r2SCAN predicts that tetragonal Li2AgSn2 intermetallic (I41/amd) has a net magnetic moment μ of 0.00 μB per atom.
r2SCAN gives a neutral O vacancy in Ga4Al2O9 (C2/m) a total magnetic moment change ΔM upon vacancy formation of 0.00 μ_B.
HSE06 predicts that orthorhombic barium yttrium iron oxide (BaYFe2O5) (Pmma) has a theoretical smallest direct gap of 2.05 eV, a ρ of 5.96 g cm⁻³ and an energy relative to competing phases of 23 meV per atom.
the study of adsorption in HSE06 (starting from r2SCAN's structures) gives the (111) surface of SrYScTe4 (P2/m) a ΔE_ads(CO) at the HSE06 level of -0.61 eV.
r2SCAN gives orthorhombic La6CoSn2 intermetallic (Amm2) a ρ of 6.65 g cm⁻³, an energy relative to competing phases of 42 meV per atom, a cohesive energy of the solid of 4.36 eV/atom and an electronic density of states at the Fermi level N(E_F) of 0.85 per eV per atom.
r2SCAN+rVV10 gives tetragonal lanthanum magnesium palladium silicide (LaMgPdSi2) (I-4m2) a mean atomic volume of 19.2 Å³ per atom.
r2SCAN+U gives perovskite CaMoO3(100) surface (on: anion) an energy of adsorption E_ad of H bound to an anion of -0.74 eV.
r2SCAN gives the (010) surface of Fe5Pt (Cmmm) a γ_surf of 2.55 J/m2.
HSE06 gives La2CoGaO6 (R-3) a theoretical band gap of 3.71 eV.
r2SCAN gives orthorhombic CaAg5In7 intermetallic (Imm2) a modulus of rigidity (G) of 25 GPa and an elastic modulus (E) of 66 GPa.
HSE06 gives monoclinic Ag2HgGeTe3S (Cm) a theoretical smallest direct gap of 0.75 eV and a bandgap calculated with spin–orbit coupling (SOC) of 0.60 eV.
r2SCANh gives triclinic ordered Hg0.125Zn0.875TiN2 (P1) a mean atomic volume of 12.2 Å³ per atom.
HSE06 predicts that monoclinic Bi2TeO6 (C2/c) has a mean atomic volume of 16.1 Å³ per atom.
r2SCAN predicts that cubic Sn(SO3)2 (Pa-3) (non-spin-polarized) has a formation energy from the elements of -1.34 eV/atom.
r2SCAN gives orthorhombic lanthanum scandium silicide (LaSc2Si4) (Immm) a ρ of 4.12 g cm⁻³, an energy relative to competing phases of 35 meV per atom, a cohesive energy of the solid of 5.14 eV/atom and an electronic density of states at the Fermi level N(E_F) of 0.41 per eV per atom.
r2SCAN gives a (114) slab of tetragonal actinium indium telluride (Ac2InTe) (P4/mmm) a WF of 2.98 eV.